rev-vdW-DF2 run on 4H(a)-TaSe2, under +3.6% shear between [1-100] and [0001] (remark: doubtful: the cell's symmetry or starting geometry may have kept it from a lower structure) finished: energy relative to the unstrained cell = 1.290 meV/atom, shear stress = 0.164 GPa
MACE-MPA-0 (machine-learned potential) run on VCd3 (Pm-3m), under uniaxial strain of -1% in the [110] direction (remark: not the ground state) finished: energy relative to the unstrained cell = 0.436 meV/atom, uniaxial stress, positive in tension = -0.722 GPa
PBEsol run on Sr3BiO6 (R-3), +1% strain along the [0001] axis, no transverse cell relaxation finished: energy relative to the unstrained cell = 0.393 meV/atom, uniaxial stress, positive in tension = 1.054 GPa
r²SCAN run on Co5Ga4Al (P4/mmm), -0.75% uniaxial strain along [110] finished: energy relative to the unstrained cell = 0.577 meV/atom, uniaxial stress, positive in tension = -2.077 GPa